Calculations on Rb2NpPu2S6 [C2/m] with hybrid DFT (HSE06) yield a calculated least direct gap of 1.96 eV.
With DFT (r2SCAN), we obtain for ThRu2SiC [Cmcm] a colour CIELAB (L*) of 76, a colour CIELAB (a*) of 0.00, a colour CIELAB (b*) of -1 and a colour CIELAB (C*) of 1.